Computed values

| Compound | Case | Theory | Remark | Result |
|---|---|---|---|---|
| wz-GaN:Mg,Mo with 6.25% Mg and 2.08% Mo as percentages of all cation sites | stress-free, one Ga44Mg3MoN48 SQS, homogeneous ferroelectric reversal along the path through the layered-hexagonal nonpolar reference | DFT (LDA) | not checked against measurements | barrier height for polarization switching 405.1 meV per formula unit; reaction energy of polarization switching, E_final − E_initial, without dopant rearrangement -3.3 meV per formula unit; P_sp (half the switching charge along c) 134.8 μC cm⁻² |
| barium-doped Hf0.5Zr0.5O2 in the polar Pca2_1 phase, Ba on 3.12% of cation sites with compensating V_O on 1.56% of O sites | (001) film, 0% biaxial strain, Zr16Hf15BaO63 SQS cell, homogeneous polarization switching via Pbcm with O crossing the cation planes | DFT (LDA) | not checked against measurements | barrier height for polarization switching 144.2 meV per formula unit; reaction energy of polarization switching, E_final − E_initial, without dopant rearrangement 0.5 meV per formula unit; P_sp (half the switching charge along c) 63.8 μC cm⁻² |
| Pca2₁ Hf0.75Zr0.25O2 with 3.12% Ge on the cation sites | zero stress, single Hf23Zr8GeO64 SQS, lowest-energy unconstrained switching path found, 32 f.u. reversed | DFT (r2SCAN) | not checked against measurements | barrier height for polarization switching 38.9 meV per formula unit |
| polar orthorhombic (Pca21) ZrO2 with La on 3.12% of the cation sites and Cl on 1.56% of the anion sites | zero stress, one Zr31LaO63Cl SQS supercell, coherent switching, oxygen moving across the cation planes, Pbcm pathway | HSE06 on r2SCAN+rVV10 geometries | not checked against measurements | barrier height for polarization switching 156.9 meV per formula unit |
| wurtzite AlN with Mg on 25% of the cation sites and Sn on 25% of the cation sites | stress-free, one quasi-random Al24Mg12Sn12N48 cell, lowest unconstrained path found for polarization reversal in 48 formula units | DFT-PBEsol | not checked against measurements | barrier height for polarization switching 79.1 meV per formula unit |
| polar orthorhombic (Pca21) HfO2 with Y on 3.12% of the cation sites and V on 3.12% of the cation sites | stress-free, one quasi-random Hf30YVO64 cell, lowest unconstrained path found for polarization reversal in 32 formula units | r2SCAN+rVV10 | not checked against measurements; the saddle is unconfirmed | barrier height for polarization switching 46.4 meV per formula unit |
| magnesium-doped Hf0.5Zr0.5O2 in the polar Pca2_1 phase, Mg on 3.12% of cation sites with compensating V_O on 1.56% of O sites | (001) epitaxial film, +3% biaxial strain, alloy modeled by one Zr16Hf15MgO63 SQS, polarization reversal of 32 formula units along the lowest path found without constraints | HSE06 on r2SCAN+rVV10 geometries | not checked against measurements; the path passes a structure below both polar states; its saddle is one of uniform reversal | barrier height for polarization switching 3.8 meV per formula unit |
| Hf0.5Zr0.5O2:(Mg,W) in the polar Pca2₁ phase, on 6.25% and 6.25% of cation sites respectively | 0 GPa, one Hf14Zr14Mg2W2O64 quasirandom supercell, spatially uniform +P to −P switching, tetragonal pathway | DFT (LDA) | not checked against measurements; the tetragonal structure is distorted | barrier height for polarization switching 43.9 meV per formula unit; reaction energy of polarization switching, E_final − E_initial, without dopant rearrangement -3.2 meV per formula unit; P_sp (half the switching charge along c) 56.2 μC cm⁻² |